Computed values

transition-state theory on r²SCAN+rVV10 predicts that the reaction MoF6 → MoF5* + F* at a full inhibitor layer of acetic acid (bound by AcOH → C2H3O2* + ½ H2; 5.6 per nm²) on TiN (100), bare (1.78 nm² surface unit cell, gas-phase pressure of 10 Pa) (remark: not checked against measurements; each molecule is taken to wait as the bound ion; from a constrained structure, not a true saddle; other bonds change too; the inhibitors move aside, over an unknown barrier; the top may be a constrained point on the way into the layer; with estimated vibrations) has a log10 of the reverse rate constant in s⁻¹ (400 °C) of 3.5.

transition-state theory on optB88-vdW//r²SCAN+rVV10 predicts that the reaction O-H* + Ir(acac)3 → O-Ir(acac)2* + Hacac (Ir(acac)3 = tris(acetylacetonato)iridium) at a full inhibitor layer of (dimethylamino)trimethylsilane (bound by SiMe3(NMe2) + H* → SiC3H9* + C2H7N; 0.7 per nm²) on methylated a-SiO2 slab modeling SiOCH, bearing 2.8 Si-CH3 groups and 1.4 OH groups per nm² (1.45 nm² surface unit cell, gas-phase pressure of 10 Pa) (remark: not checked against measurements; one patch of a glass that a learned potential made; the slab may have a lower form; with estimated vibrations) has a log10 of the rate constant of desorption of the gaseous product in s⁻¹ (250 °C) of 2.4 and a log10 of the reaction probability per collision (250 °C) of -22.2.

r²SCAN+rVV10 predicts that the reaction acetone → acetone* (bound by its C and its O) on non-crystalline HfO2 with 6.7 surface OH groups per square nanometer (lateral cell area: 1.19 nm²) (remark: one patch of a glass that a learned potential made) has a Bader charge of the reacting Hf atom at the transition state of 2.72 e and a Bader charge of the reacting C atom at the transition state of 0.97 e.

transition-state theory on optB88-vdW//r²SCAN+rVV10 predicts that the reaction MoO2Cl2 → MoO2Cl2* (between the inhibitors) at a full inhibitor layer of ethanol (bound by EtOH → C2H5O* + ½ H2; 6.7 per nm²), less one molecule per cell, on bare W(110) (1.48 nm² cell, gas at 10 Pa) (remark: not checked against measurements; from a constrained structure, not a true saddle; other bonds change too; the adsorbed precursor is ionized, so this holds only at about one per cell; the inhibitors move aside, over an unknown barrier; the reference layer relaxed to a lower form; the top may be a constrained point on the way into the layer; with estimated vibrations) has a log10 of the net rate per site in s⁻¹, ignoring competing reactions (250 °C) of 2.2, a log10 of the net rate per site in s⁻¹, ignoring competing reactions (400 °C) of 1.5 and a log10 of the net rate per site in s⁻¹, ignoring competing reactions (550 °C) of 1.2.

rev-vdW-DF2//r²SCAN+rVV10 predicts that the reaction Ru(acac)3 → Ru(acac)2* + acac* (Ru(acac)3 = tris(acetylacetonato)ruthenium) at a full inhibitor layer of bis(dimethylamino)dimethylsilane (bound by SiMe2(NMe2)2 → SiC6H17N2* + ½ H2; 1.9 per nm²), less one molecule per cell, on bare Ru(0001) surface (lateral cell area: 1.57 nm²) (remark: not checked against measurements) has a reaction energy (from the separated reactants to the adsorbed products) of -0.97 eV.